Calculated properties

A Zn atom (bonded to 3 O and 1 H; to 4 O without the defect; 1.95 Å from the defect) at an O vacancy holding two H (charge +2; as one H on metal and a hydroxyl; the missing O was bonded to 1 Ga and 3 Zn; nearest metals Ga at 1.7 Å, Zn at 2.1 Å, Zn at 2.3 Å, Zn at 2.9 Å and Ga at 3.4 Å) in amorphous Ga-Zn oxide (Ga:Zn = 1:2) was studied in LAK on r2SCAN geometries (remark: such values missed their lab check; a learned potential made the glass), where its QCC C_Q for Zn-67 equals 39.2 MHz.

Within LAK on r2SCAN geometries, a Zn atom (bonded to 4 O; 2.64 Å from the defect) at interstitial H (charge -1; as a hydroxyl; nearest metals Zn at 2.4 Å, Zn at 2.4 Å, Zn at 2.5 Å, Zn at 2.6 Å and Zn at 2.6 Å) in amorphous indium zinc oxide with an atomic In:Zn ratio of 1:5 (remark: such values missed their lab check; a learned potential made the glass; it may ionize in a larger cell; metals trap two of the electrons, and in HSE06 such forms are almost never as stable as charge +1; includes a lasting rearrangement of the glass; the sign means little, as η is near 1) is found to have a QCC C_Q for Zn-67 of 21.6 MHz.

A Zn atom (bonded to 3 O; to 4 O without the defect; 3.59 Å from the defect) at interstitial H (charge -1; as H on metal; nearest metals Zn at 1.6 Å, Zn at 1.7 Å, Zn at 3.1 Å, Zn at 3.5 Å and Ga at 3.5 Å) in amorphous gallium zinc oxide with an atomic Ga:Zn ratio of 1:5 was studied in HSE06 on r2SCAN geometries (remark: such values missed their lab check; a learned potential made the glass; usually not the lowest form at this charge; includes a lasting rearrangement of the glass), where its QCC C_Q for Zn-67 equals 53.7 MHz.

A Zn atom (bonded to 4 O at 1.90 to 2.08 Å) in a-InGaZnO (In:Ga:Zn = 1:3:6) (defect-free, quenched sample 5) was studied in HSE06 on r2SCAN geometries (remark: such values missed their lab check; a learned potential made the glass), where its QCC C_Q for Zn-67 equals -23.7 MHz.

Within HSE06 on r2SCAN geometries, a Zn atom (bonded to 4 O; 3.70 Å from the defect) at an O vacancy holding one H (charge +1; as H on metal; the missing O was bonded to 4 In; nearest metals In at 2.0 Å, In at 2.4 Å, In at 2.4 Å, In at 2.9 Å and In at 3.4 Å) in amorphous indium zinc oxide with an atomic In:Zn ratio of 5:1 (remark: such values missed their lab check; a learned potential made the glass) is found to have a QCC C_Q for Zn-67 of 26.1 MHz.

A Zn atom (bonded to 4 O at 1.87 to 2.11 Å) in amorphous indium zinc oxide with an atomic In:Zn ratio of 1:1 (defect-free, quenched sample 5) was studied in r²SCAN (remark: such values missed their lab check; a learned potential made the glass), where its QCC C_Q for Zn-67 equals 31.1 MHz and its EFG asymmetry parameter η equals 0.48.

A Zn atom (bonded to 4 O; to 5 O without the defect; 2.51 Å from the defect) at an O vacancy holding two H (charge +2; as one H on metal and a hydroxyl; the missing O was bonded to 2 In and 2 Zn; nearest metals In at 2.1 Å, In at 2.2 Å, Zn at 2.6 Å, Zn at 3.1 Å and Zn at 3.2 Å) in a-InGaZnO (In:Ga:Zn = 2:1:3) was studied in LAK on r2SCAN geometries (remark: such values missed their lab check; a learned potential made the glass), where its QCC C_Q for Zn-67 equals -16.1 MHz.

A Zn atom (bonded to 4 O at 1.94 to 2.06 Å) in amorphous indium zinc oxide with an atomic In:Zn ratio of 2:1 (defect-free, quenched sample 8) was studied in r²SCAN (remark: such values missed their lab check; a learned potential made the glass; the sign means little, as η is near 1), where its QCC C_Q for Zn-67 equals 16.2 MHz and its EFG asymmetry parameter η equals 0.91.

Within HSE06 on r2SCAN geometries, a Zn atom (bonded to 4 O and 1 H; to 5 O without the defect; 2.22 Å from the defect) at an O vacancy holding one H (charge +1; as H on metal; the missing O was bonded to 2 In and 2 Zn; nearest metals In at 1.8 Å, In at 2.1 Å, Zn at 2.4 Å, Zn at 2.7 Å and Zn at 2.9 Å) in a-InGaZnO (In:Ga:Zn = 5:1:6) (remark: such values missed their lab check; a learned potential made the glass; includes a lasting rearrangement of the glass) is found to have a QCC C_Q for Zn-67 of 19.3 MHz.

Within r²SCAN, a Zn atom (bonded to 5 O at 2.00 to 2.23 Å) in amorphous indium zinc oxide with an atomic In:Zn ratio of 1:2 (defect-free, quenched sample 4) (remark: such values missed their lab check; a learned potential made the glass) is found to have a QCC C_Q for Zn-67 of 11.3 MHz and an EFG asymmetry parameter η of 0.67.

A Zn atom (with a share of the trapped electrons; neighbours O at 2.03, 2.14, 2.21 and 2.49 Å; nearest metal Zn at 2.58 Å; 1.62 Å from the defect) at an O vacancy (charge 0; the missing O was bonded to 3 Zn; nearest metals Zn at 1.6 Å, Zn at 1.7 Å, Zn at 2.1 Å, Zn at 3.0 Å and Zn at 3.0 Å) in a-InGaZnO (In:Ga:Zn = 1:1:4) was studied in r²SCAN (remark: such values missed their lab check; a learned potential made the glass), where its QCC C_Q for Zn-67 equals 16.2 MHz and its EFG asymmetry parameter η equals 0.60.

Within HSE06 on r2SCAN geometries, a Zn atom (neighbours O at 1.95, 1.95, 2.00 and 2.10 Å; nearest metal Zn at 2.86 Å; 2.65 Å from the defect) at an O vacancy (charge +2; the missing O was bonded to 2 In and 1 Zn; nearest metals In at 2.4 Å, In at 2.4 Å, Zn at 2.7 Å, Zn at 3.0 Å and Zn at 3.4 Å) in amorphous indium zinc oxide with an atomic In:Zn ratio of 1:3 (remark: such values missed their lab check; a learned potential made the glass) is found to have a QCC C_Q for Zn-67 of 19.8 MHz and an EFG asymmetry parameter η of 0.86.

Within r²SCAN, a Zn atom (bonded to 4 O; to 3 O without the defect; 3.81 Å from the defect) at an O vacancy (charge 0; the missing O was bonded to 2 Ga and 1 Zn; nearest metals Ga at 1.5 Å, Ga at 1.6 Å, Zn at 3.3 Å, Ga at 3.3 Å and Ga at 3.5 Å) in amorphous gallium zinc oxide with an atomic Ga:Zn ratio of 2:1 (remark: such values missed their lab check; a learned potential made the glass) is found to have a QCC C_Q for Zn-67 of 17.3 MHz and an EFG asymmetry parameter η of 0.48.

Within HSE06 on r2SCAN geometries, a Zn atom (bonded to 4 O; 3.89 Å from the defect) at interstitial H (charge -1; as H on metal; nearest metals Zn at 1.6 Å, Zn at 1.8 Å, Ga at 3.1 Å, Ga at 3.2 Å and Zn at 3.3 Å) in amorphous gallium zinc oxide with an atomic Ga:Zn ratio of 1:1 (remark: such values missed their lab check; a learned potential made the glass; usually not the lowest form at this charge; the sign means little, as η is near 1) is found to have a QCC C_Q for Zn-67 of -29.9 MHz.

Within HSE06 on r2SCAN geometries, a Zn atom (bonded to 4 O; 2.12 Å from the defect) at an O vacancy (charge +2; the missing O was bonded to 2 Ga and 2 Zn; nearest metals Ga at 1.7 Å, Zn at 2.1 Å, Ga at 2.5 Å, Zn at 2.7 Å and Ga at 3.1 Å) in low-density amorphous InGaZnO₄ (4.75 g/cm³) (remark: such values missed their lab check; a learned potential made the glass; includes a lasting rearrangement of the glass) is found to have a QCC C_Q for Zn-67 of -10.3 MHz.